MgZrN$_2$ (space group R$\bar{3}$m), biaxially strained by +2% in the (0001) plane, cell otherwise fixed by r2SCAN → strain energy 14.64 meV per atom, average in-plane normal stress (+ tensile, − compressive) 10.11 GPa
ordered Mg$_{0.5}$Cd$_{0.5}$SnP$_2$ (space group I$\bar{4}$) by BEEF-vdW → V/N 26.1 A^3/atom
NbW$_4$Mo (space group C2/m), +3% strain along the [010] axis, no transverse cell relaxation by r2SCAN (remark: without LO-TO splitting) → highest-frequency Γ mode without LO–TO splitting 261 1/cm
SrMg$_4$Sc (space group F$\bar{4}$3m) by PET-OMat-S (machine-learned potential) → V/N 27.1 A^3/atom